Simulation summary

Ag₂S₂O₅ (Cm, no. 8) was studied in r2SCAN+rVV10, where its magnetization M equals 0.00 μB per atom.

Li₃NiPd₁₂B₂ (Cm, no. 8) was studied in r2SCAN meta-GGA, where its highest magnetic moment on any atom equals 1.27 μB, its μ_0M_s equals 0.07 T, its absolute spin polarisation at the Fermi level equals 25 % and its E(lowest non-FM order) − E(FM) equals 14 meV per magnetic atom.

SbC₂N₂F₅ (Cmcm, no. 63) was studied in derived from diffusion Monte Carlo on cohesion (with LDA's fixed nodes) and from the RPA on formation and cohesion (on r2SCAN's orbitals), where its amount by which the random phase approximation underestimates the cohesive energy equals 0.29 eV per atom.

Cu4Fe7In12TiO33 (P-6) was studied in r2SCAN+U, where its formation energy per atom equals -1.78 eV per atom.

Within GGA-PBEsol, Lu₂FeCoC₂ (P4₂/mcm, no. 132) is found to have a volume of 13.8 Å³ per atom.

Within r2SCAN+rVV10, Tl₅Te₂Cl (I4/mcm, no. 140) is found to have a volume of 32.0 Å³ per atom.

the YFe₃ (011̄2) surface (R3̄m, no. 166) was studied in r2SCAN meta-GGA, where its E_vac − E_F equals 3.38 eV.

Within r2SCAN+rVV10, TaWS₄ (Pmma, no. 51) (spin-paired calculation) is found to have a formation energy per atom of -1.05 eV per atom.

Within r2SCAN+rVV10, NbRuS₄ (Imm2, no. 44) is found to have a density of 4.84 g/cm3, an energy relative to competing phases of 128 meV atom⁻¹, a cohesive energy of 5.15 eV per atom and a density of states at the Fermi energy of 0.03 per eV per atom.

In2RuO6 (Pbcn) was studied in r2SCAN meta-GGA, where its magnetization M equals 0.00 μB per atom.

Within r2SCAN meta-GGA, SrPtSe₂ (P2₁/c, no. 14) is found to have a formation energy per atom of -1.34 eV per atom.

SrRh2Ge4 (P4/mmm) was studied in r2SCAN meta-GGA (remark: the magnetic order is undecided), where its magnetization M equals 0.00 μB per atom.

Al₃RuO₆ (P2/c, no. 13) was studied in r2SCAN meta-GGA, where its volume equals 9.0 Å³ per atom.

Within r2SCAN meta-GGA, NaZr2TiSe6 (P-31m) is found to have a formation energy per atom of -1.51 eV per atom.

Within r2SCAN+U+rVV10, CuO (I41/acd) is found to have a magnetization M of 0.00 μB per atom.

Ba₂Nb₂O₅ (I4/mmm, no. 139) was studied in r2SCAN meta-GGA, where its formation energy per atom equals -2.87 eV per atom.